{"formula": "freestanding HfO₂ membrane with (111) faces and 5 cation layers, derived from the monoclinic P21/c polymorph", "case": "HF adsorbed on both faces, 1 per 49 Å² on each", "xc": "LDA on r2SCAN+rVV10 geometries", "remark": "not checked against measurements; sensitive to the arrangement of H", "magnitude of the difference between its faces' vacuum levels [eV]": 0.00}
{"formula": "freestanding ZrO₂ membrane with (001) faces and 6 cation layers, derived from the monoclinic P21/c polymorph", "case": "with 1 NH in place of 1 O per face in a 27 Å² surface unit cell", "xc": "LDA on r2SCAN+rVV10 geometries", "remark": "not checked against measurements; sensitive to the arrangement of H", "magnitude of the difference between its faces' vacuum levels [eV]": 0.00}
{"formula": "Pca2_1 Hf₀.₅Zr₀.₅O₂ (010) slab in vacuum (6 cation layers)", "case": "polar c axis, layer-by-layer Hf/Zr ordering, 1 adsorbed NH₃ per face per 27 Å² surface unit cell", "xc": "LDA on r2SCAN+rVV10 geometries", "remark": "not checked against measurements; sensitive to the arrangement of H", "magnitude of the difference between its faces' vacuum levels [eV]": 0.00}
{"formula": "freestanding (110)-oriented rutile TiO₂ (P42/mnm) film 4 cation layers thick", "case": "2×1 supercell, 4 HF adsorbed on each surface per 38 Å² cell", "xc": "PBEsol on r2SCAN+rVV10 geometries", "remark": "not checked against measurements; some molecules are loosely bound and turn easily; sensitive to the arrangement of H", "magnitude of the difference between its faces' vacuum levels [eV]": 0.00}
{"formula": "unsupported monoclinic θ-Al₂O₃(100) film (C2/m, 6 cation layers)", "case": "indexed with a = 11.8 Å, b = 2.9 Å, c = 5.6 Å, (2×1) slab, each surface with 1 adsorbed NH₃ per 33 Å²", "xc": "LDA on r2SCAN+rVV10 geometries", "remark": "not checked against measurements; sensitive to the arrangement of H", "magnitude of the difference between its faces' vacuum levels [eV]": 0.00}